Calculated properties

Within r²SCAN, C13H11Br2N2Sb in Cm (+0.8% biaxial strain in the (001) plane) is found to have a theoretical band gap of 2.25 eV. Within AM05, Hf3NiRh2 in P4/mmm is found to have a density of states within about 0.2 eV of the Fermi level of 0.905 states/eV per atom. Within HSE06, TiIn3C3 in P6_3/mmc, #194 (remark: doubtful: a missing or small moment may come from starting with too little spin, or none) is found to have a theoretical band gap of 0.00 eV. Within rev-vdW-DF2, TiPtSe4 in P2/m, #10 is found to have a volume of 21.6 Å³/atom. KMnCl3 in Pm-3m, #221 (ε_biax = -2% in the (111) plane) was studied in HISS (remark: doubtful), where its hole mass (harmonic mean over directions) equals 0.992 m_e. Within GGA-PBEsol, Co2RuAl4 in R3m, #160 is found to have a volume of 13.3 Å³/atom. TaTi2Mo3 in I4/mmm, #139 was studied in r²SCAN, where its volume equals 16.0 Å³/atom. Zr2FeIr in P4/mmm, #123 was studied in GGA-PBEsol, where its elastic constant C12 equals 139.0 GPa, its elastic constant C13 equals 156.6 GPa, its elastic constant C33 equals 245.4 GPa, its elastic constant C44 equals 59.77 GPa, its largest spin moment on one atom equals 1.189 μB and its orbital moment of the most magnetic element equals 0.019 μB. Sr2HfIrO6 in C2/m was studied in BEEF-vdW, where its net magnetic moment equals 0.10 μB/atom. Within GGA-PBEsol, MnCoNi2Al4 in P4/mmm, #123 is found to have a lowest optical phonon at the zone centre (negative if imaginary) of 121.0 cm⁻¹. Within WC, Pb2Hf2ZrO8 in C2/m, #12 (at 15 GPa) is found to have a hole mass (harmonic mean over directions) of 0.734 m_e. Within SevenNet-0 (machine-learned potential), CdZn4Se3Te2 in Cm (+0.8% biaxial strain in the (001) plane) is found to have an energy relative to the unstrained cell of 0.619 meV/atom and a mean in-plane stress, positive in tension of 0.456 GPa. Within r²SCAN, Mg4Ga2N in I41/amd is found to have a lattice constant a of 4.219 Å, a lattice constant c of 25.24 Å, a density of 3.705 g/cm³ and a mean distance to the nearest neighbour of 2.282 Å. Ti2NbAl9 in C2/m was studied in PET-MAD-S 1.6 (machine-learned potential), where its lowest optical phonon at the zone centre (negative if imaginary) equals 128.2 cm⁻¹. Within WC, Cs2TlCl5 in I4mm (+1.5% uniaxial strain along [110], other dimensions held) is found to have a hole mass (harmonic mean over directions) of 2.581 m_e. Within HSE06, H-type La2Si2O7 in P-1, #2 is found to have a theoretical band gap of 6.84 eV.